Calculated properties

With DFT-PBE, we obtain for LuBi2O4I (P4/mmm, no. 123) a G-modulus of 37 GPa and an elastic modulus (E) of 93 GPa. Calculations on EuMg(CO3)2 (R-3) with DFT (r2SCAN) yield a crystal density of 4.30 g cm⁻³, a formation energy with respect to competing phases of 13 meV atom⁻¹ and a cohesive energy (E_coh) of 5.91 eV/atom. With DFT (r2SCAN), we obtain for Cs2NaGdCl6 (Fm-3m, no. 225) (remark: the magnetic order is undecided) a maximum local magnetic moment of 6.94 μ_B, a net magnetization of 0.26 T and an energy gain of the FM state over the most stable alternative spin configuration of 0.0 meV per magnetic atom. With r²SCAN+rVV10, we obtain for NbTe2 (R-3m, no. 166) a maximum local magnetic moment of 0.60 μ_B, a net magnetization of 0.12 T, an absolute spin polarisation at the Fermi level of 38 % and an energy gain of the FM state over the most stable alternative spin configuration of 0.0 meV per magnetic atom. Calculations on K35PtF39 (P4/m) with hybrid DFT (HSE06) yield a computed band-gap energy of 4.80 eV. Calculations on MnTa3N4 (P2/c, no. 13) with DFT (r2SCAN) yield a net spin moment of 0.01 Bohr magnetons per atom. Calculations on TlBiF6 (R-3) with DFT (r2SCAN) yield a crystal density of 6.24 g cm⁻³, a formation energy with respect to competing phases of 67 meV atom⁻¹ and a cohesive energy (E_coh) of 3.45 eV/atom. Calculations on HfOSe (P4/nmm, no. 129) with DFT (r2SCAN) yield a net spin moment of 0.00 Bohr magnetons per atom.